| formula | space group | case | theory | remark | defect formation enthalpy ΔHf [eV] |
|---|---|---|---|---|---|
| trigonal CrLi2O2F | P-3m1, No. 164 | neutral fluorine vacancy defect (VF), 24-atom cell, from the pure elements | r²SCAN | not the ground state; doubtful: the cell isn't fully relaxed | 7.30 |
| monoclinic InSc2N3 | C2/c, No. 15 | neutral scandium vacancy defect (VSc) (site 1 of 2), 36-atom cell, from the pure elements | DFT-LDA | doubtful: it includes the strain energy of another functional's geometry | 9.75 |
| orthorhombic Sc4CSe3 | Cmmm, No. 65 | neutral scandium vacancy defect (VSc) (12-fold site), 32-atom cell, from the pure elements | OFR2 | doubtful: it includes the strain energy of another functional's geometry | 1.96 |
| tetragonal WNbLiO6 | P-421m, No. 113 | neutral tungsten on the lithium site (WLi), 36-atom cell, from the pure elements | DFT-LDA | doubtful: it includes the strain energy of another functional's geometry | 2.96 |
| orthorhombic NiNa2O2 | Cmc21, No. 36 | neutral oxygen vacancy defect (VO) (6-fold site), 30-atom cell, from the pure elements | BLYP | doubtful: it includes the strain energy of another functional's geometry | 3.63 |
| monoclinic Zn3MgSSe3 | Cm, No. 8 | neutral magnesium vacancy defect (VMg), 32-atom cell, from the pure elements | optB88-vdW | doubtful: it includes the strain energy of another functional's geometry | 4.84 |
| tetragonal Al3Ga4ZnSr2 | P-4m2, No. 115 | neutral aluminum vacancy defect (VAl) (5-fold site), 30-atom cell, from the pure elements | WC | doubtful: it includes the strain energy of another functional's geometry | 0.88 |
| tetragonal GaMgCa6 | I4/mmm, No. 139 | neutral calcium interstitial (Ca_i), 32-atom cell, from the pure elements | GGA-PBEsol | doubtful: a label or description may not fit the structure that was computed | 1.10 |
| monoclinic Ga2CuInO4 | C2/m, No. 12 | neutral copper vacancy defect (VCu), 32-atom cell, from the pure elements | HSE | doubtful: it includes the strain energy of another functional's geometry | 0.43 |
| hexagonal Sn2Zn3Ni2 | P63/mmc, No. 194 | neutral zinc vacancy defect (VZn) (9-fold site), 42-atom cell, from the pure elements | DFT-LDA | doubtful: it includes the strain energy of another functional's geometry | 1.40 |
| rhombohedral VIn2MgO6 | R3, No. 146 | neutral vanadium on the magnesium site, 40-atom cell, from the pure elements | r²SCAN | doubtful: the run may have ended in a false, metastable or unconverged electronic or spin state | 0.30 |
| PdSe6Cl2 | P21/c | neutral Se vacancy (site 3 of 3), 36-atom cell, from the pure elements | rVV10 | - | 0.67 |
| monoclinic GaIn7AsSb7 | Cm, No. 8 | neutral arsenic on the indium site (AsIn) (site 7 of 7), 48-atom cell, from the pure elements | optPBE-vdW | doubtful: it includes the strain energy of another functional's geometry | 1.10 |
| SrAsH | R3m | neutral Sr vacancy, 36-atom cell, from the pure elements | r²SCAN | - | 5.35 |
| tetragonal Ga2Co2Sr | I4/mmm, No. 139 | neutral cobalt on the gallium site (CoGa), 25-atom cell, from the pure elements | GGA-PBEsol | - | 1.70 |
| orthorhombic Cu10ZrSr | Pmmm, No. 47 | neutral copper vacancy defect (VCu) (site 2 of 5), 24-atom cell, from the pure elements | r²SCAN | - | 1.00 |
| CsPd2F5 | C2/c | neutral F vacancy (site 2 of 2), 32-atom cell, from the pure elements | PET-MAD-S 1.6 (machine-learned potential) | - | 2.49 |
| cubic SnCuCoSc | F-43m, No. 216 | neutral scandium vacancy defect (VSc), 32-atom cell, from the pure elements | HSE | doubtful: it includes the strain energy of another functional's geometry | 1.24 |
| tetragonal Zn6AuNi | P4/mmm, No. 123 | neutral zinc vacancy defect (VZn) (next to 4 Ni and 8 Zn), 32-atom cell, from the pure elements | GGA-PBEsol | - | 0.59 |
| hexagonal AuSrAs | P-6m2, No. 187 | neutral arsenic on the gold site (AsAu), 24-atom cell, from the pure elements | vdW-DF2 | doubtful: it includes the strain energy of another functional's geometry | 1.25 |
| orthorhombic Cu3Sr5 | Fmmm, No. 69 | neutral copper vacancy defect (VCu) (8-fold site), 32-atom cell, Cu-rich | r²SCAN | - | 0.27 |
| tetragonal Al3GaZn4La2 | P-4m2, No. 115 | neutral lanthanum vacancy defect (VLa), 30-atom cell, from the pure elements | GGA-PBEsol | - | 4.44 |
| tetragonal AgPt5Si | P4/mmm, No. 123 | neutral silicon vacancy defect (VSi), 28-atom cell, from the pure elements | DFT-LDA | doubtful: it includes the strain energy of another functional's geometry | 4.44 |
| cubic YLiCs2I6 | Fm-3m, No. 225 | neutral cesium vacancy defect (VCs), 40-atom cell, from the pure elements | r2SCAN+rVV10 | doubtful: it includes the strain energy of another functional's geometry | 4.95 |
| orthorhombic GaV3N | Cmcm, No. 63 | neutral vanadium vacancy defect (Va_V) (site 1 of 2), 30-atom cell, from the pure elements | GGA-PBEsol | - | 2.35 |
| triclinic HgAgF6 | P-1, No. 2 | neutral mercury interstitial (Hg_i), 32-atom cell, from the pure elements | GGA-PBEsol | - | -3.00 |
| CuSbSnS4 | Imma | neutral H interstitial, 28-atom cell, from the pure elements | GGA-PBEsol | - | 0.30 |
| monoclinic Pb3TeO4I2 | C2, No. 5 | neutral oxygen vacancy defect (VO), 30-atom cell, from the pure elements | HSE | doubtful: it includes the strain energy of another functional's geometry | 2.91 |
| monoclinic Sn2CdPb2S5 | C2/m, No. 12 | neutral tin on the lead site (SnPb), 30-atom cell, from the pure elements | HSE | doubtful: the cells may differ in a second way, such as a distortion that only some of them made, so their differences needn't come from the stated change | 0.32 |
| Mg2Pt5Au | Pbam | neutral Au-on-Pt antisite (site 2 of 3), 32-atom cell, from the pure elements | r2SCAN+D3(BJ)-ATM+SOC | doubtful: it includes the strain energy of another functional's geometry | 0.12 |
| tetragonal ZnAu3Y4 | P4/mmm, No. 123 | neutral gold vacancy defect (VAu) (8-fold site), 32-atom cell, from the pure elements | r²SCAN | doubtful | 2.06 |
| tetragonal Rh4MgSr2Ge3 | P-4m2, No. 115 | neutral germanium vacancy defect (VGe) (5-fold site), 30-atom cell, from the pure elements | MACE-MPA-0 (machine-learned potential) | - | 3.06 |